DFT results

Within r²SCAN, rhombohedral Ga₂NAs in R3m is found to have a single-crystal elastic constant C33 of 229.2 GPa, a single-crystal elastic constant C44 of 49.08 GPa, a Voigt-Reuss-Hill Poisson ratio ν_VRH of 0.287, a Vickers hardness HV from an empirical formula of 7.578 GPa, a polycrystalline longitudinal elastic wave velocity vl of 5.455 km s⁻¹ and a transverse acoustic velocity vT in polycrystalline form of 2.980 km s⁻¹. HfTi3Cu2 in P4mm was studied in PBEsol, where its single-crystal elastic constant C33 equals 173.9 GPa, its single-crystal elastic constant C44 equals 83.47 GPa, its Drude plasma energy ħω_p averaged over directions equals 3.202 eV, its free-carrier plasma energy in the ab plane equals 3.388 eV, its Drude plasma energy ħω_p along the c axis equals 2.793 eV and its mean ρ0 × λ over crystal directions equals 17.31 10⁻¹⁶ Ω m². Within HSE06, tetragonal Ga₃ZnCa in I4̄m2 is found to have a single-crystal elastic constant C33 of 139.6 GPa, a single-crystal elastic constant C44 of 45.04 GPa, a Voigt-Reuss-Hill Poisson ratio ν_VRH of 0.212, a polycrystalline longitudinal elastic wave velocity vl of 4.651 km s⁻¹, a transverse acoustic velocity vT in polycrystalline form of 2.811 km s⁻¹ and a θD from the mean sound velocity of 343.3 K. tetragonal NaCs₂SbSe₄ in I4̄2m was studied in PBEsol, where its single-crystal elastic constant C33 equals 35.82 GPa, its single-crystal elastic constant C44 equals 2.57 GPa, its Voigt-Reuss-Hill Poisson ratio ν_VRH equals 0.344, its polycrystalline longitudinal elastic wave velocity vl equals 2.223 km s⁻¹, its transverse acoustic velocity vT in polycrystalline form equals 1.085 km s⁻¹ and its θD from the mean sound velocity equals 111.8 K. Within r²SCAN, trigonal AlInPAs in P3m1 is found to have a single-crystal elastic constant C33 of 151.7 GPa, a single-crystal elastic constant C44 of 30.84 GPa, a Voigt-Reuss-Hill Poisson ratio ν_VRH of 0.275, a Vickers hardness HV from an empirical formula of 5.759 GPa, a polycrystalline longitudinal elastic wave velocity vl of 5.384 km s⁻¹ and a transverse acoustic velocity vT in polycrystalline form of 2.999 km s⁻¹. CaTlO6Cl in P312 was studied in GAM, where its single-crystal elastic constant C33 equals 104.7 GPa, its single-crystal elastic constant C44 equals 20.72 GPa, its Voigt-Reuss-Hill Poisson ratio ν_VRH equals 0.339, its polycrystalline longitudinal elastic wave velocity vl equals 4.822 km s⁻¹, its transverse acoustic velocity vT in polycrystalline form equals 2.381 km s⁻¹ and its θD from the mean sound velocity equals 337.1 K. hexagonal AlNb₄GeC₂ in P6̄m2 was studied in PBEsol, where its single-crystal elastic constant C33 equals 284.2 GPa, its single-crystal elastic constant C44 equals 159.8 GPa, its Voigt-Reuss-Hill Poisson ratio ν_VRH equals 0.263, its polycrystalline longitudinal elastic wave velocity vl equals 6.825 km s⁻¹, its transverse acoustic velocity vT in polycrystalline form equals 3.870 km s⁻¹ and its θD from the mean sound velocity equals 529.1 K. Within PBEsol, Ti3N in R-3c is found to have a single-crystal elastic constant C33 of 290.5 GPa, a single-crystal elastic constant C44 of 88.82 GPa, a Voigt-Reuss-Hill Poisson ratio ν_VRH of 0.281, a polycrystalline longitudinal elastic wave velocity vl of 7.597 km s⁻¹, a transverse acoustic velocity vT in polycrystalline form of 4.190 km s⁻¹ and a θD from the mean sound velocity of 584.9 K. Within rVV10, rhombohedral NbTi₂Se₆ in R3̄ is found to have a single-crystal elastic constant C33 of 49.36 GPa, a single-crystal elastic constant C44 of 13.96 GPa, a frequency of the highest optical mode at Γ in the computed cell of 286.6 cm^-1 and a Voigt-Reuss-Hill Poisson ratio ν_VRH of 0.242. Within optPBE-vdW, Ti3Ge in Pm-3m is found to have a single-crystal elastic constant C33 of 143.5 GPa, a single-crystal elastic constant C44 of 84.86 GPa and a Voigt-Reuss-Hill Poisson ratio ν_VRH of 0.338. rhombohedral NbBSe in R3̄m was studied in HSE06+D3(BJ), where its single-crystal elastic constant C33 equals 135.1 GPa, its single-crystal elastic constant C44 equals 45.33 GPa and its Voigt-Reuss-Hill Poisson ratio ν_VRH equals 0.191. hexagonal TiScN in P6̄m2 was studied in PBEsol, where its single-crystal elastic constant C33 equals 252.9 GPa, its single-crystal elastic constant C44 equals 51.80 GPa, its Drude plasma energy ħω_p averaged over directions equals 2.245 eV, its free-carrier plasma energy in the ab plane equals 2.379 eV, its Drude plasma energy ħω_p along the c axis equals 1.949 eV and its mean ρ0 × λ over crystal directions equals 29.81 10⁻¹⁶ Ω m². trigonal LiRbTeF₆ in P312 was studied in PBEsol+D3, where its single-crystal elastic constant C33 equals 38.14 GPa, its single-crystal elastic constant C44 equals 16.76 GPa, its Voigt-Reuss-Hill Poisson ratio ν_VRH equals 0.383, its polycrystalline longitudinal elastic wave velocity vl equals 3.494 km s⁻¹, its transverse acoustic velocity vT in polycrystalline form equals 1.521 km s⁻¹ and its θD from the mean sound velocity equals 197.1 K. tetragonal GaTi₃N in P4/mbm was studied in PBEsol, where its single-crystal elastic constant C33 equals 243.6 GPa, its single-crystal elastic constant C44 equals 41.45 GPa, its Voigt-Reuss-Hill Poisson ratio ν_VRH equals 0.344, its polycrystalline longitudinal elastic wave velocity vl equals 6.805 km s⁻¹, its transverse acoustic velocity vT in polycrystalline form equals 3.320 km s⁻¹ and its θD from the mean sound velocity equals 467.7 K. trigonal MoTiSSe₃ in P3m1 was studied in HSE06+D3(BJ), where its single-crystal elastic constant C33 equals 73.50 GPa, its single-crystal elastic constant C44 equals 17.79 GPa and its Voigt-Reuss-Hill Poisson ratio ν_VRH equals 0.241. rhombohedral In₂Sc₂N in R3̄m was studied in PBEsol, where its single-crystal elastic constant C33 equals 218.9 GPa, its single-crystal elastic constant C44 equals 6.02 GPa, its Drude plasma energy ħω_p averaged over directions equals 4.993 eV, its free-carrier plasma energy in the ab plane equals 5.876 eV, its Drude plasma energy ħω_p along the c axis equals 2.400 eV and its mean ρ0 × λ over crystal directions equals 12.29 10⁻¹⁶ Ω m². rhombohedral V₃WZr₂ in R3̄m was studied in PBEsol, where its single-crystal elastic constant C33 equals 242.5 GPa, its single-crystal elastic constant C44 equals 38.20 GPa, its Drude plasma energy ħω_p averaged over directions equals 3.968 eV, its free-carrier plasma energy in the ab plane equals 3.775 eV, its Drude plasma energy ħω_p along the c axis equals 4.329 eV and its mean ρ0 × λ over crystal directions equals 8.666 10⁻¹⁶ Ω m². tetragonal ZnLaSi in P4/nmm was studied in PBEsol, where its single-crystal elastic constant C33 equals 92.78 GPa, its single-crystal elastic constant C44 equals 24.11 GPa, its Drude plasma energy ħω_p averaged over directions equals 3.789 eV, its free-carrier plasma energy in the ab plane equals 4.338 eV, its Drude plasma energy ħω_p along the c axis equals 2.328 eV and its mean ρ0 × λ over crystal directions equals 13.66 10⁻¹⁶ Ω m². Within PBEsol, rhombohedral BiScCa₂O₆ in R3̄ is found to have a single-crystal elastic constant C33 of 147.6 GPa, a single-crystal elastic constant C44 of 70.29 GPa, a Voigt-Reuss-Hill Poisson ratio ν_VRH of 0.272, a polycrystalline longitudinal elastic wave velocity vl of 6.293 km s⁻¹, a transverse acoustic velocity vT in polycrystalline form of 3.524 km s⁻¹ and a θD from the mean sound velocity of 495.1 K. rhombohedral LiGdO₂ in R3̄m was studied in r²SCAN, where its single-crystal elastic constant C33 equals 210.3 GPa, its single-crystal elastic constant C44 equals 1.26 GPa, its maximum spin magnetic moment on a single atom equals 6.921 μB and its Voigt-Reuss-Hill Poisson ratio ν_VRH equals 0.398. Within PBEsol, BaLaNi2As2 in P-3m1 is found to have a single-crystal elastic constant C33 of 122.6 GPa, a single-crystal elastic constant C44 of 38.70 GPa, a Drude plasma energy ħω_p averaged over directions of 3.191 eV, a free-carrier plasma energy in the ab plane of 3.868 eV, a mean ρ0 × λ over crystal directions of 24.10 10⁻¹⁶ Ω m² and a basal-plane ρλ of 16.46 10⁻¹⁶ Ω m². Within PBEsol, tetragonal SnCuAu in I4/mmm is found to have a single-crystal elastic constant C33 of 179.1 GPa, a single-crystal elastic constant C44 of 35.58 GPa, a Voigt-Reuss-Hill Poisson ratio ν_VRH of 0.358, a polycrystalline longitudinal elastic wave velocity vl of 3.618 km s⁻¹, a transverse acoustic velocity vT in polycrystalline form of 1.701 km s⁻¹ and a θD from the mean sound velocity of 218.5 K. Within PBEsol, tetragonal GaNiSrGe₂ in I4mm is found to have a single-crystal elastic constant C33 of 142.6 GPa, a single-crystal elastic constant C44 of 42.70 GPa, a Drude plasma energy ħω_p averaged over directions of 4.331 eV, a free-carrier plasma energy in the ab plane of 4.129 eV, a Drude plasma energy ħω_p along the c axis of 4.709 eV and a mean ρ0 × λ over crystal directions of 18.67 10⁻¹⁶ Ω m². Within PBEsol, chalcopyrite CuBS₂ is found to have a single-crystal elastic constant C33 of 180.3 GPa, a single-crystal elastic constant C44 of 84.29 GPa, a Voigt-Reuss-Hill Poisson ratio ν_VRH of 0.276, a polycrystalline longitudinal elastic wave velocity vl of 7.219 km s⁻¹, a transverse acoustic velocity vT in polycrystalline form of 4.018 km s⁻¹ and a θD from the mean sound velocity of 555.6 K. Within PBEsol, tetragonal RbClF in I4/mmm is found to have a single-crystal elastic constant C33 of 60.60 GPa, a single-crystal elastic constant C44 of 4.56 GPa, a Voigt-Reuss-Hill Poisson ratio ν_VRH of 0.316, a polycrystalline longitudinal elastic wave velocity vl of 3.260 km s⁻¹, a transverse acoustic velocity vT in polycrystalline form of 1.691 km s⁻¹ and a θD from the mean sound velocity of 194.6 K. Within PBEsol, hexagonal GdSH in P6₃/mmc is found to have a single-crystal elastic constant C33 of 170.5 GPa, a single-crystal elastic constant C44 of 71.72 GPa, a maximum spin magnetic moment on a single atom of 6.736 μB, a Voigt-Reuss-Hill Poisson ratio ν_VRH of 0.201, a polycrystalline longitudinal elastic wave velocity vl of 5.210 km s⁻¹ and a transverse acoustic velocity vT in polycrystalline form of 3.188 km s⁻¹. trigonal Pb₃S₂Se in P3̄m1 was studied in r²SCAN, where its single-crystal elastic constant C33 equals 81.95 GPa, its single-crystal elastic constant C44 equals 46.29 GPa, its Voigt-Reuss-Hill Poisson ratio ν_VRH equals 0.264, its polycrystalline longitudinal elastic wave velocity vl equals 3.563 km s⁻¹, its transverse acoustic velocity vT in polycrystalline form equals 2.017 km s⁻¹ and its θD from the mean sound velocity equals 221.1 K. trigonal RhHgTlI₆ in P312 was studied in revPBE0, where its single-crystal elastic constant C33 equals 11.32 GPa, its single-crystal elastic constant C44 equals 3.38 GPa, its Voigt-Reuss-Hill Poisson ratio ν_VRH equals 0.366, its polycrystalline longitudinal elastic wave velocity vl equals 1.727 km s⁻¹, its transverse acoustic velocity vT in polycrystalline form equals 0.795 km s⁻¹ and its θD from the mean sound velocity equals 76.25 K. tetragonal In₂Au₂Ba in I4/mmm was studied in PBEsol, where its single-crystal elastic constant C33 equals 88.88 GPa, its single-crystal elastic constant C44 equals 28.03 GPa, its Voigt-Reuss-Hill Poisson ratio ν_VRH equals 0.363, its polycrystalline longitudinal elastic wave velocity vl equals 3.040 km s⁻¹, its transverse acoustic velocity vT in polycrystalline form equals 1.409 km s⁻¹ and its θD from the mean sound velocity equals 160.8 K. Within PBEsol, hexagonal In₃RhIr₂Mg₃ in P6̄2m is found to have a single-crystal elastic constant C33 of 168.4 GPa, a single-crystal elastic constant C44 of 37.50 GPa, a Voigt-Reuss-Hill Poisson ratio ν_VRH of 0.331, a polycrystalline longitudinal elastic wave velocity vl of 4.325 km s⁻¹, a transverse acoustic velocity vT in polycrystalline form of 2.175 km s⁻¹ and a θD from the mean sound velocity of 281.2 K. Within PBEsol, trigonal Ga₃CuNi₂ in P3̄m1 is found to have a single-crystal elastic constant C33 of 260.2 GPa, a single-crystal elastic constant C44 of 37.74 GPa, a Voigt-Reuss-Hill Poisson ratio ν_VRH of 0.379, a polycrystalline longitudinal elastic wave velocity vl of 4.918 km s⁻¹, a transverse acoustic velocity vT in polycrystalline form of 2.174 km s⁻¹ and a θD from the mean sound velocity of 317.4 K. SrMg2AsP in P-3m1 (2 + 2 superlattice) was studied in PBEsol, where its single-crystal elastic constant C33 equals 95.27 GPa, its single-crystal elastic constant C44 equals 45.07 GPa, its Voigt-Reuss-Hill Poisson ratio ν_VRH equals 0.204, its polycrystalline longitudinal elastic wave velocity vl equals 5.627 km s⁻¹, its transverse acoustic velocity vT in polycrystalline form equals 3.430 km s⁻¹ and its θD from the mean sound velocity equals 392.8 K.